Calculated properties

3-atom Mg cluster on H-passivated Si(111) with one H per surface Si atom, before reaction with the surface / r2SCAN+rVV10 (remark: this method missed its lab check; the heaped form may be barely stable, or a saddle) / energy of the heaped or upright form less the flat-lying form: 0.31 eV